Task: estimate the RPBE//rev-vdW-DF2 result for the reaction RuH2(PF3)3* → RuH2(PF3)2* + PF3* on Ru(0001) (remark: this method puts whole depositions too far uphill; a ligand is bound by another atom than usual).
Answer: Δ_rE for separately adsorbed species -0.13 eV

Task: estimate the RPBE//rev-vdW-DF2 result for HCOOH(ads) → HCOO(ads) + H(ads) on Mo(110) at a Cl precoverage of 5.3 nm⁻² (slab cell with a surface area of 1.12 nm²) (remark: not checked against measurements; the layer rearranges into a higher form than its reference, and a lower one may exist).
Answer: Δ_rE for separately adsorbed species -1.32 eV